{"formula": "Ni(CO)₄ on the Ni-terminated (100) surface of δ-Ni₂Si (axes b < a < c) bearing 3.8 CO species per nm²", "case": "surface cell area 1.05 nm²", "xc": "r2SCAN+rVV10//rev-vdW-DF2", "remark": "the same calculation in rev-vdW-DF2 missed its lab check on clean surfaces; the layer rearranges into a higher form than its reference, and a lower one may exist; it may split as it lands", "Ead (negative = bound) [eV]": -1.85}
{"formula": "α-aluminum(III) oxide", "case": "substitutional yttrium on the aluminum site complexed with substitutional nitrogen on the oxygen site, charge 0, spin 1/2, about C1 symmetry, nucleus: Y with 5 O at 2.06 to 2.28 Å and 1 N at 2.31 Å, part of the defect, 2.31 Å from the atom with the most spin", "xc": "DD-PBE0 on HSE06 geometries", "remark": "the isotropic part lacks core polarization", "⁸⁹Y isotropic hyperfine coupling constant [MHz]": -31.4, "⁸⁹Y dipolar hyperfine coupling constant T (A∥ = A_iso + 2T) [MHz]": -6.99}
{"formula": "Al substituting for Si at the coincidence interface of tetragonal MoSi₂(110) with O-terminated α-quartz SiO₂(0001)", "case": "interfacial solute density of one atom per 1.59 nm², 9:7 surface cells in coincidence at 19°, SiO₂ side strained by 4.4% and 4%", "xc": "RPBE", "remark": "not checked against measurements; an idealized interface, with no sites tried inside the SiO2; the partner has distorted", "segregation energy at the most stable site, relative to a substitutional site in bulk MoSi₂ (negative = favorable segregation) [eV]": -0.83}
{"formula": "4H-carborundum", "case": "carbon self-interstitial complexed with substitutional vanadium on the silicon site, 4H polytype, charge +2, Cs symmetry, local vibrational mode: the 3rd highest of 3 found about its light atoms, mostly of atoms other than the defect's C, in a phonon gap", "xc": "r²SCAN", "remark": "further local modes may be missing", "squared amplitude of the mode's normalized mass-weighted eigenvector on one C atom 1.47 Å from the defect's C": 0.22, "squared amplitude of the mode's normalized mass-weighted eigenvector on one C atom 1.44 Å from the defect's C": 0.12, "fraction of the mode's kinetic energy on a nearby Si atom (larger contribution of 2 such atoms)": 0.07, "squared amplitude of the normalized mass-weighted eigenvector on a nearby Si atom (smaller value of 2 such atoms)": 0.06, "fraction of the mode's kinetic energy localized on the defect's C atom": 0.06}